DFT results

Q: What does optB88-vdW//rev-vdW-DF2 give for HCOO adsorbed on Ru(10-15) (remark: the same calculation in rev-vdW-DF2 missed its lab check)?
A: The formation energy relative to H<sub>2</sub>O(g), CH<sub>4</sub>(g) and H<sub>2</sub>(g) is -0.08 eV.

Q: What does r2SCAN+rVV10//rev-vdW-DF2 give for AlH(N(CH3)3) adsorbed on Al/Rh-terminated RhAl(110) (remark: the same calculation in rev-vdW-DF2 missed its lab check)?
A: The ΔE<sub>f</sub> [Al(s), CH<sub>4</sub>(g), NH<sub>3</sub>(g), H<sub>2</sub>(g) reference] is 0.27 eV.